| Crystal | Symmetry | System | Functional | Remark | Result |
|---|---|---|---|---|---|
| antimony selenide bromide | P3m1, No. 156 | P3m1-type order, 12% pairs of dissimilar atoms | PET-OMat-S (machine-learned potential) | doubtful: it includes the strain energy of another functional's geometry | formation energy per atom -0.3 eV/atom |
| Mg2ZrAu2Ga2 | R-3m, No. 166 | - | SCAN+rVV10 | - | DOS within ~0.2 eV of E_F 0.371 states/eV per atom |
| Nb10Ga7 | P-31m | - | LDA | - | theoretical E_g 0.0 eV |
| MnFePtNi9 | P4mm, No. 99 | -3.6% equibiaxial strain in (001), other strain components zero | GGA-PBEsol | - | theoretical E_g 0.0 eV |
| InNbS3 | P21/m | +1% biaxial strain in the (100) plane, other dimensions held | LDA | - | DOS within ~0.2 eV of E_F 0.214 states/eV per atom |
| YFe4Cu3O12 | Im-3, No. 204 | moments aligned in the same direction | GGA-PBEsol | - | DOS within ~0.4 eV of E_F 0.652 states/eV per atom; spin polarization near E_F -26.84 %; largest local spin magnetic moment μ_spin 1.555 μ_B |
| Ga2Al3P5 | Cm, No. 8 | ε_[100] = +0.75%, uniaxial | HSE | - | onset of the high-absorption region (α ≥ 10/μm) 3.813 eV; reflectivity at 589 nm 25.04 %; index of refraction at 589 nm 3.003; extinction coefficient at 589 nm 0.000; index of refraction at 193 nm 2.260; extinction coefficient at 193 nm 3.097 |
| Pt3ZrTeSe7 | P3m1, No. 156 | ε_[11-20] = -3%, uniaxial | rev-vdW-DF2 | - | volume 22 Å³/atom |
| ZnAl2HfN4 | I-42m, No. 121 | - | r²SCAN | - | volume 12 Å³/atom |
| AgCuHgGeTe4 | I-4, No. 82 | ε_[110] = +0.8%, uniaxial | r²SCAN | - | theoretical E_g 0.0 eV |
| Pd2CuGa | P4/mmm | +1.6% biaxial strain in the (001) plane, other dimensions held | r²SCAN | - | mean nearest-neighbor separation 2.664 Å; shortest Pd–neighbor distance in the first coordination shell 2.664 Å; longest Pd–X distance (X = first-shell neighbor) 2.862 Å |
| WSSe | P-6m2 | P-6m2 order with 0% unlike pairs | r2SCAN+D3(BJ) | - | volume 19 Å³/atom |
| Pb3HgSnS5 | R3m, No. 160 | - | r²SCAN | - | volume 25 Å³/atom |
| PdAuP2 | P-3m1 | at 2 GPa | OFR2 | - | DOS within ~0.2 eV of E_F 0.449 states/eV per atom; Fermi velocity averaged over the Fermi surface 6.048 10⁵ m/s |
| MoNi3 | R-3m, No. 166 | - | GGA-PBEsol | - | magnetic moment 0.1 μB per atom |
| TiPt2S2Se4 | P-3m1, No. 164 | (0001) plane strained biaxially by -2% | GFN1-xTB (tight binding) | doubtful: it relaxed to a cell whose proportions differ from the given one's by over 8% | DOS within ~0.2 eV of E_F 1.219 states/eV per atom; total energy per atom referenced to zero strain 4.387 meV per atom; average in-plane stress (tensile positive) -1.688 GPa |